DFT results

CoNiCu (#107) / GGA-PBEsol / longitudinal acoustic velocity (polycrystalline average): 5.977 km/s / speed of sound (shear waves, polycrystal): 3.187 km/s / Debye temperature derived from elastic moduli: 481.0 K
TaCo₂Ni (#123) / GGA-PBEsol / longitudinal acoustic velocity (polycrystalline average): 5.930 km/s / speed of sound (shear waves, polycrystal): 3.312 km/s / Debye temperature derived from elastic moduli: 483.9 K
TiFeCoIn (F-43m) / PET-OMAD-S (machine-learned potential) / longitudinal acoustic velocity (polycrystalline average): 5.931 km/s / speed of sound (shear waves, polycrystal): 3.237 km/s / Debye temperature derived from elastic moduli: 453.4 K
MgTaCu₄ (#216) / EAM (force field) / longitudinal acoustic velocity (polycrystalline average): 4.161 km/s / speed of sound (shear waves, polycrystal): 2.087 km/s / Debye temperature derived from elastic moduli: 285.9 K
Ca₂PtPd (#225) / PET-OMAD-S (machine-learned potential) / longitudinal acoustic velocity (polycrystalline average): 3.453 km/s / speed of sound (shear waves, polycrystal): 1.543 km/s / Debye temperature derived from elastic moduli: 189.6 K
MgZr₃N (#221) / SevenNet-0 (machine-learned potential) / longitudinal acoustic velocity (polycrystalline average): 6.454 km/s / speed of sound (shear waves, polycrystal): 3.375 km/s / Debye temperature derived from elastic moduli: 420.8 K
RbSrMg₄ (#216) / MACE-MPA-0 (machine-learned potential) / longitudinal acoustic velocity (polycrystalline average): 3.946 km/s / speed of sound (shear waves, polycrystal): 2.248 km/s / Debye temperature derived from elastic moduli: 230.6 K
NbAgCo₄ (#216) / PET-OMat-S (machine-learned potential) / longitudinal acoustic velocity (polycrystalline average): 5.290 km/s / speed of sound (shear waves, polycrystal): 2.741 km/s / Debye temperature derived from elastic moduli: 390.6 K
InGa₃Al₂P₆ (#8) / GGA-PBEsol / longitudinal acoustic velocity (polycrystalline average): 6.208 km/s / speed of sound (shear waves, polycrystal): 3.515 km/s / Debye temperature derived from elastic moduli: 421.4 K
Ag₂GaBSSe₃ (#1) / GGA-PBEsol / longitudinal acoustic velocity (polycrystalline average): 4.112 km/s / speed of sound (shear waves, polycrystal): 2.023 km/s / Debye temperature derived from elastic moduli: 247.5 K
Ba2FeAgO6 (Fm-3m) / r²SCAN (remark: not the ground state) / longitudinal acoustic velocity (polycrystalline average): 5.502 km/s / speed of sound (shear waves, polycrystal): 3.040 km/s / Debye temperature derived from elastic moduli: 427.6 K
Ga₂BAs₂Sb (#44) / GGA-PBEsol / longitudinal acoustic velocity (polycrystalline average): 5.159 km/s / speed of sound (shear waves, polycrystal): 3.073 km/s / Debye temperature derived from elastic moduli: 367.8 K
RhRuAl₂ (#225) / PET-OMAD-S (machine-learned potential) / longitudinal acoustic velocity (polycrystalline average): 6.538 km/s / speed of sound (shear waves, polycrystal): 3.738 km/s / Debye temperature derived from elastic moduli: 524.9 K
Ca₂Pd₂Ru₂Si₃Ge (#5) / GGA-PBEsol / longitudinal acoustic velocity (polycrystalline average): 5.899 km/s / speed of sound (shear waves, polycrystal): 3.381 km/s / Debye temperature derived from elastic moduli: 435.9 K
Nb₂Ru₆B (#225) / SevenNet-0 (machine-learned potential) / longitudinal acoustic velocity (polycrystalline average): 5.229 km/s / speed of sound (shear waves, polycrystal): 1.920 km/s / Debye temperature derived from elastic moduli: 268.7 K
Eu₂Mg₂SiGe (#26) / r²SCAN / longitudinal acoustic velocity (polycrystalline average): 4.312 km/s / speed of sound (shear waves, polycrystal): 2.627 km/s / Debye temperature derived from elastic moduli: 299.4 K
TaPdIn (#63) / GGA-PBEsol / longitudinal acoustic velocity (polycrystalline average): 4.304 km/s / speed of sound (shear waves, polycrystal): 2.013 km/s / Debye temperature derived from elastic moduli: 260.8 K
Y₃ScS₄ (#221) / GGA-PBEsol / longitudinal acoustic velocity (polycrystalline average): 6.038 km/s / speed of sound (shear waves, polycrystal): 3.242 km/s / Debye temperature derived from elastic moduli: 399.4 K
CaSi2 (P4332) / PET-OMAD-S (machine-learned potential) / longitudinal acoustic velocity (polycrystalline average): 5.711 km/s / speed of sound (shear waves, polycrystal): 2.274 km/s / Debye temperature derived from elastic moduli: 277.7 K
CsBaIrH6 (F-43m) / PET-OMat-S+D3(BJ) (machine-learned potential) / longitudinal acoustic velocity (polycrystalline average): 2.831 km/s / speed of sound (shear waves, polycrystal): 1.389 km/s / Debye temperature derived from elastic moduli: 184.5 K
Fe2Pd (Fd-3m) / PET-OMat-S (machine-learned potential) / longitudinal acoustic velocity (polycrystalline average): 5.076 km/s / speed of sound (shear waves, polycrystal): 2.753 km/s / Debye temperature derived from elastic moduli: 389.4 K
TiCo₄Ga (#216) / SevenNet-0 (machine-learned potential) / longitudinal acoustic velocity (polycrystalline average): 5.325 km/s / speed of sound (shear waves, polycrystal): 2.439 km/s / Debye temperature derived from elastic moduli: 354.6 K
BAl₃P₃As (#25) / GGA-PBEsol / longitudinal acoustic velocity (polycrystalline average): 7.487 km/s / speed of sound (shear waves, polycrystal): 4.201 km/s / Debye temperature derived from elastic moduli: 525.3 K
CdY₂Ag (#225) / PET-OMAD-S (machine-learned potential) / longitudinal acoustic velocity (polycrystalline average): 3.669 km/s / speed of sound (shear waves, polycrystal): 1.786 km/s / Debye temperature derived from elastic moduli: 207.1 K